Computed values

monoclinic intermetallic Sr₂Ca₃Ni₂ in C2/m, in the Sr₂Ca₃Pt₂ lattice by DFT (PBEsol) → Θ_D (elastic) 219.2 K
double perovskite La₂FeCoO₆ in R-3, uniaxial strain ε = -0.75% along [0001] by r2SCAN+SOC → magnetic moment 0.5 Bohr magnetons per atom